[r2SCAN] hexagonal LaH3O3 (P63/m), (0001) surface, 5.7 Å film: electron affinity χ = 1.04 eV